DFT results

- a-La2Hf2O7, reaction La-O + HF → La-F + H-O of one molecule with one La-O bond, at one 2.58 Å bond picked as typical, with the attacked La bonded to 9 O, and the leaving O to 2 Hf and 2 La at angles of 92°, 98° and 140° to the bond: r²SCAN+rVV10 (remark: this method missed its lab check on reaction energies; a learned potential made the glass; other bonds change too; the search is unsure in glasses with a metal; the molecule falls apart with no barrier; the attacked bond doesn't fully break) Gibbs energy of reaction ΔrG (25 °C, all partial pressures 1 bar) -0.35 eV, Gibbs energy of reaction ΔrG (400 °C, all partial pressures 1 bar) 0.19 eV, Gibbs energy of reaction ΔrG (900 °C, all partial pressures 1 bar) 0.90 eV
- a-Ta2O5, reaction Ta-O + HCl → Ta-Cl + H-O of one molecule with one Ta-O bond, at one 2.01 Å bond picked for a low transition state, with the attacked Ta bonded to 5 O, and the leaving O to 3 Ta at angles of 100° and 141° to the bond: r²SCAN+rVV10 (remark: this method missed its lab check on reaction energies; a learned potential made the glass; the search is unsure in glasses with a metal; the attacked bond doesn't fully break) Gibbs energy of reaction ΔrG (25 °C, all partial pressures 1 bar) 0.68 eV, Gibbs energy of reaction ΔrG (400 °C, all partial pressures 1 bar) 1.28 eV, Gibbs energy of reaction ΔrG (900 °C, all partial pressures 1 bar) 2.05 eV
- a-SnO2, reaction Sn-O + H2O → Sn-OH + H-O of one molecule with one Sn-O bond, at one 2.04 Å bond picked as typical, with the attacked Sn bonded to 7 O, and the leaving O to 3 Sn at angles of 109° and 133° to the bond: r²SCAN+rVV10 (remark: this method missed its lab check on reaction energies; a learned potential made the glass; other bonds change too; the search is unsure in glasses with a metal) Gibbs energy of reaction ΔrG (25 °C, all partial pressures 1 bar) 1.56 eV, Gibbs energy of reaction ΔrG (400 °C, all partial pressures 1 bar) 2.23 eV, Gibbs energy of reaction ΔrG (900 °C, all partial pressures 1 bar) 3.08 eV
- a-SiC:H with 42 at.% H (modeled as Si40C44H60), reaction Si-H + CH3OH → Si-OCH3 + H2 of one molecule with one Si-H bond, at one 1.49 Å bond picked for a low transition state, with the attacked Si bonded to 1 H and 3 C, and the leaving H to 1 Si: r²SCAN+rVV10 (remark: this method missed its lab check on reaction energies; the glass is a bond-switching model) ΔG_rxn (25 °C, gas-phase byproduct, each gas at 1 bar) -0.89 eV, ΔG_rxn (400 °C, gas-phase byproduct, each gas at 1 bar) -0.69 eV, ΔG_rxn (900 °C, gas-phase byproduct, each gas at 1 bar) -0.47 eV
- a-HfAl2O5, reaction Hf-O + H2 → Hf-H + H-O of one molecule with one Hf-O bond, at one 2.09 Å bond picked for a low transition state, with the attacked Hf bonded to 6 O, and the leaving O to 2 Al and 1 Hf at angles of 99° and 111° to the bond: r²SCAN+rVV10 (remark: this method missed its lab check on reaction energies; a learned potential made the glass; other bonds change too; the search is unsure in glasses with a metal; the attacked bond doesn't fully break) Gibbs energy of reaction ΔrG (25 °C, all partial pressures 1 bar) 1.56 eV, Gibbs energy of reaction ΔrG (400 °C, all partial pressures 1 bar) 2.06 eV, Gibbs energy of reaction ΔrG (900 °C, all partial pressures 1 bar) 2.73 eV
- a-Ta3N5, reaction Ta-N + H2S → Ta-SH + H-N of one molecule with one Ta-N bond, at one 2.09 Å bond picked as typical, with the attacked Ta bonded to 5 N, and the leaving N to 4 Ta at angles of 97°, 99° and 148° to the bond: r²SCAN+rVV10 (remark: this method missed its lab check on reaction energies; a learned potential made the glass; other bonds change too; the search is unsure in glasses with a metal; the attacked bond doesn't fully break) Gibbs energy of reaction ΔrG (25 °C, all partial pressures 1 bar) 1.95 eV, Gibbs energy of reaction ΔrG (400 °C, all partial pressures 1 bar) 2.62 eV, Gibbs energy of reaction ΔrG (900 °C, all partial pressures 1 bar) 3.47 eV
- low-density amorphous SiO2, reaction Si-O + HCl → Si-Cl + H-O of one molecule with one Si-O bond, at one 1.64 Å bond picked for a low product, with the attacked Si bonded to 4 O, and the leaving O to 2 Si at an angle of 134° to the bond: r²SCAN+rVV10 (remark: this method missed its lab check on reaction energies; the glass is a bond-switching model) Gibbs energy of reaction ΔrG (25 °C, all partial pressures 1 bar) 0.29 eV, Gibbs energy of reaction ΔrG (400 °C, all partial pressures 1 bar) 0.84 eV, Gibbs energy of reaction ΔrG (900 °C, all partial pressures 1 bar) 1.54 eV
- amorphous Hf2Si2O5N2, reaction Hf-O + NH3 → Hf-NH2 + H-O of one molecule with one Hf-O bond, at one 2.02 Å bond picked for a low transition state, with the attacked Hf bonded to 6 O, and the leaving O to 2 Hf at an angle of 104° to the bond: r²SCAN+rVV10 (remark: this method missed its lab check on reaction energies; a learned potential made the glass; other bonds change too; the search is unsure in glasses with a metal; includes a lasting rearrangement of the glass) Gibbs energy of reaction ΔrG (25 °C, all partial pressures 1 bar) -0.49 eV, Gibbs energy of reaction ΔrG (400 °C, all partial pressures 1 bar) 0.15 eV, Gibbs energy of reaction ΔrG (900 °C, all partial pressures 1 bar) 0.94 eV
- a-La2Si2O7, reaction Si-O + H2 → Si-H + H-O of one molecule with one Si-O bond, at one 1.61 Å bond picked as typical, with the attacked Si bonded to 4 O, and the leaving O to 1 Si and 2 La at angles of 100° and 143° to the bond: r²SCAN+rVV10 (remark: this method missed its lab check on reaction energies; a learned potential made the glass; other bonds change too; the search is unsure in glasses with a metal; the attacked bond doesn't fully break) Gibbs energy of reaction ΔrG (25 °C, all partial pressures 1 bar) 1.61 eV, Gibbs energy of reaction ΔrG (400 °C, all partial pressures 1 bar) 2.10 eV, Gibbs energy of reaction ΔrG (900 °C, all partial pressures 1 bar) 2.76 eV
- FSG (SiOF) with 7 at.% F (modeled as Si36F8O68), reaction Si-O + HBr → Si-Br + H-O of one molecule with one Si-O bond, at one 1.59 Å bond picked as typical, with the attacked Si bonded to 1 F and 3 O, and the leaving O to 2 Si at an angle of 153° to the bond: r²SCAN+rVV10 (remark: this method missed its lab check on reaction energies; the glass is a bond-switching model; the attacked bond doesn't fully break) Gibbs energy of reaction ΔrG (25 °C, all partial pressures 1 bar) 1.75 eV, Gibbs energy of reaction ΔrG (400 °C, all partial pressures 1 bar) 2.33 eV, Gibbs energy of reaction ΔrG (900 °C, all partial pressures 1 bar) 3.07 eV
- amorphous Al3O3N, reaction Al-N + H2 → Al-H + H-N of one molecule with one Al-N bond, at one 1.97 Å bond picked as typical, with the attacked Al bonded to 3 O and 2 N, and the leaving N to 4 Al at angles of 88°, 98° and 124° to the bond: r²SCAN+rVV10 (remark: this method missed its lab check on reaction energies; a learned potential made the glass; other bonds change too; the search is unsure in glasses with a metal) Gibbs energy of reaction ΔrG (25 °C, all partial pressures 1 bar) 2.66 eV, Gibbs energy of reaction ΔrG (400 °C, all partial pressures 1 bar) 3.16 eV, Gibbs energy of reaction ΔrG (900 °C, all partial pressures 1 bar) 3.85 eV
- B-doped silica glass with B/Si = 4/15 (simulated as Si30B8O72), reaction B-O + H2 → B-H + H-O of one molecule with one B-O bond, at one 1.36 Å bond picked as typical, with the attacked B bonded to 3 O, and the leaving O to 1 B and 1 Si at an angle of 149° to the bond: r²SCAN+rVV10 (remark: this method missed its lab check on reaction energies; the glass is a bond-switching model) Gibbs energy of reaction ΔrG (25 °C, all partial pressures 1 bar) 1.52 eV, Gibbs energy of reaction ΔrG (400 °C, all partial pressures 1 bar) 1.99 eV, Gibbs energy of reaction ΔrG (900 °C, all partial pressures 1 bar) 2.61 eV
- borophosphosilicate glass with three B and two P to 14 Si (modelled as Si28B6P4O75), reaction Si-O + CH3OH → Si-OCH3 + H-O of one molecule with one Si-O bond, at one 1.66 Å bond picked for a low transition state, with the attacked Si bonded to 4 O, and the leaving O to 1 P and 1 Si at an angle of 123° to the bond: r²SCAN+rVV10 (remark: this method missed its lab check on reaction energies; the glass is a bond-switching model; other bonds change too; includes a lasting rearrangement of the glass) Gibbs energy of reaction ΔrG (25 °C, all partial pressures 1 bar) -0.07 eV, Gibbs energy of reaction ΔrG (400 °C, all partial pressures 1 bar) 0.60 eV, Gibbs energy of reaction ΔrG (900 °C, all partial pressures 1 bar) 1.44 eV
- amorphous SiO2 network averaging 1/6 OH group per Si atom (model stoichiometry Si36O75H6), reaction Si-OH + H2S → Si-SH + H2O of one molecule with one Si-OH bond, at one 1.61 Å bond picked as typical, with the attacked Si bonded to 4 O, and the leaving O to 1 H and 1 Si at an angle of 120° to the bond: r²SCAN+rVV10 (remark: this method missed its lab check on reaction energies; the glass is a bond-switching model) ΔG_rxn (25 °C, gas-phase byproduct, each gas at 1 bar) 0.76 eV, ΔG_rxn (400 °C, gas-phase byproduct, each gas at 1 bar) 0.78 eV, ΔG_rxn (900 °C, gas-phase byproduct, each gas at 1 bar) 0.80 eV
- amorphous InGaZnO4, reaction Zn-O + H2S → Zn-SH + H-O of one molecule with one Zn-O bond, at one 2.06 Å bond picked as typical, with the attacked Zn bonded to 5 O, and the leaving O to 1 Ga, 1 Zn and 2 In at angles of 95°, 104° and 125° to the bond: r²SCAN+rVV10 (remark: this method missed its lab check on reaction energies; a learned potential made the glass; other bonds change too; the search is unsure in glasses with a metal; the molecule falls apart with no barrier; includes a lasting rearrangement of the glass) Gibbs energy of reaction ΔrG (25 °C, all partial pressures 1 bar) 2.26 eV, Gibbs energy of reaction ΔrG (400 °C, all partial pressures 1 bar) 2.91 eV, Gibbs energy of reaction ΔrG (900 °C, all partial pressures 1 bar) 3.74 eV
- a-LaAlO3, reaction Al-O + CH3OH → Al-OCH3 + H-O of one molecule with one Al-O bond, at one 1.81 Å bond picked as typical, with the attacked Al bonded to 4 O, and the leaving O to 2 Al and 2 La at angles of 94°, 97° and 158° to the bond: r²SCAN+rVV10 (remark: this method missed its lab check on reaction energies; a learned potential made the glass; other bonds change too; the search is unsure in glasses with a metal; the attacked bond doesn't fully break) Gibbs energy of reaction ΔrG (25 °C, all partial pressures 1 bar) 2.57 eV, Gibbs energy of reaction ΔrG (400 °C, all partial pressures 1 bar) 3.33 eV, Gibbs energy of reaction ΔrG (900 °C, all partial pressures 1 bar) 4.30 eV
- Si30C10O55H30 supercell representing OSG (SiCOH) with 1 terminal methyl per 3 Si, reaction Si-O + CH3OH → Si-OCH3 + H-O of one molecule with one Si-O bond, at one 1.63 Å bond picked for a low transition state, with the attacked Si bonded to 4 O, and the leaving O to 2 Si at an angle of 126° to the bond: r²SCAN+rVV10 (remark: this method missed its lab check on reaction energies; the glass is a bond-switching model) Gibbs energy of reaction ΔrG (25 °C, all partial pressures 1 bar) 0.22 eV, Gibbs energy of reaction ΔrG (400 °C, all partial pressures 1 bar) 0.87 eV, Gibbs energy of reaction ΔrG (900 °C, all partial pressures 1 bar) 1.68 eV
- amorphous Nb2O5, reaction Nb-O + HBr → Nb-Br + H-O of one molecule with one Nb-O bond, at one 2.09 Å bond picked for a low transition state, with the attacked Nb bonded to 5 O, and the leaving O to 2 Nb at an angle of 127° to the bond: r²SCAN+rVV10 (remark: this method missed its lab check on reaction energies; a learned potential made the glass; other bonds change too; the search is unsure in glasses with a metal; the molecule falls apart with no barrier; the attacked bond doesn't fully break) Gibbs energy of reaction ΔrG (25 °C, all partial pressures 1 bar) -0.52 eV, Gibbs energy of reaction ΔrG (400 °C, all partial pressures 1 bar) 0.06 eV, Gibbs energy of reaction ΔrG (900 °C, all partial pressures 1 bar) 0.81 eV
- a-Zr2Al2O7, reaction Zr-O + H2 → Zr-H + H-O of one molecule with one Zr-O bond, at one 2.23 Å bond picked for a low transition state, with the attacked Zr bonded to 7 O, and the leaving O to 3 Zr at angles of 87° and 146° to the bond: r²SCAN+rVV10 (remark: this method missed its lab check on reaction energies; a learned potential made the glass; other bonds change too; the search is unsure in glasses with a metal) Gibbs energy of reaction ΔrG (25 °C, all partial pressures 1 bar) 1.21 eV, Gibbs energy of reaction ΔrG (400 °C, all partial pressures 1 bar) 1.74 eV, Gibbs energy of reaction ΔrG (900 °C, all partial pressures 1 bar) 2.46 eV
- amorphous organosilicate dielectric (SiCOH) containing one -CH3 group per silicon atom (simulated as Si22C22O33H66), reaction Si-CH3 + HBr → Si-Br + CH4 of one molecule with one Si-CH3 bond, at one 1.84 Å bond picked for a low transition state, with the attacked Si bonded to 3 O and 1 C, and the leaving C to 3 H and 1 Si at angles of 111°, 111° and 112° to the bond: r²SCAN+rVV10 (remark: this method missed its lab check on reaction energies; the glass is a bond-switching model) ΔG_rxn (25 °C, gas-phase byproduct, each gas at 1 bar) -0.87 eV, ΔG_rxn (400 °C, gas-phase byproduct, each gas at 1 bar) -0.84 eV, ΔG_rxn (900 °C, gas-phase byproduct, each gas at 1 bar) -0.76 eV